When Ta6CoRu5 in C2/m is calculated with DFT (r2SCAN), the magnetic moment is 0.0 μB/atom.
We ran DFT (r2SCAN) on YPt3Si in P4mm and found that its cell volume per atom is 18 Å³/atom.
When MgGe2Se3 in Immm is calculated with DFT (r2SCAN), the mean Bader effective charge Q_B of Mg is 1.67 e, the mean Bader effective charge Q_B of Ge is 0.75 e and the mean Bader effective charge Q_B of Se is -1.06 e.
When C26H24Br2CuN4O8 in P-1 is calculated with hybrid DFT (HSE06), the size of the largest magnetic moment inside any copper atomic sphere is 0.74 μ_B.
When CaTi3(BO3)4 in C2 is calculated with hybrid DFT (HSE06), the theoretical E_g (direct) is 1.57 eV.
When RbNa2MnS4 in I-42m is calculated with r2SCAN+rVV10 shifted to the HSE06 gap, the long-wavelength refractive index is 2.28, the high-frequency dielectric constant is 5.21, the refractive index n (λ = 589 nm) is 2.89, the birefringence Δn at long wavelengths is 0.039, the birefringence value (Δn) at λ = 589 nm is 0.008 and the photon energy at which the direct absorption coefficient reaches 1 μm⁻¹ is 2.01 eV.
When SrZn2F6 in P-31m is calculated with DFT (r2SCAN), the cell volume per atom is 14 Å³/atom.
When ScHfCoZn in P4mm is calculated with DFT (r2SCAN) (remark: metallic, and in good metals electrons carry most of the heat), the ratio of bulk modulus to shear modulus is 1.65, the speed of sound (longitudinal) is 4.79 km/s, the shear wave velocity is 2.77 km/s, the average sound speed v_avg is 3.08 km/s, the θ_Debye is 356 K and the minimal lattice thermal conductivity (k_min) is 0.87 W m-1 K-1.